First-principles data

| Formula | Symmetry | Case | Method | Remark | Result |
|---|---|---|---|---|---|
| InGeTe | R-3m | - | LDA | without LO-TO splitting | maximum zone-center phonon frequency (no LO-TO splitting) 254 cm^-1 |
| tetragonal ScPtRhZn | I$\bar{4}$m2, no. 119 | - | r2SCAN | - | lowest optical phonon frequency at Γ (imaginary shown as negative) 138.8 cm^-1 |
| rhombohedral InGa$_4$PBi$_4$ | R3m, no. 160 | fixed InGa$_4$PSb$_4$ cell | HSE06 | - | calculated band-gap energy 0.0 eV |
| rutile tin dioxide | P4$_2$/mnm, no. 136 | (110) biaxial strain, ε$_∥$ = +3.6%, ε$_⊥$ = 0 | rigid-ion Morse (force field) | - | strain energy per atom 48.21 meV/atom; mean in-plane stress (negative in compression) 16.32 GPa |
| trigonal Ca122 | P$\bar{3}$m1, no. 164 | - | HSE06 | not the ground state; doubtful; without LO-TO splitting | maximum zone-center phonon frequency (no LO-TO splitting) 244 cm^-1 |
| tetragonal Zn$_5$S$_4$Se | I$\bar{4}$, no. 82 | - | LDA | - | calculated band-gap energy 1.9 eV |
| cubic RbTaF$_3$ | Pm$\bar{3}$m, no. 221 | - | PBEsol | doubtful: the cells may be in different spin or electronic states, so their differences needn't come from the stated change | average volume per atom 16 Å^3/atom |
| tetragonal Ir$_5$Pt$_3$ | P4/mmm, no. 123 | under 2.5 GPa | HSE06 | - | calculated band-gap energy 0.0 eV |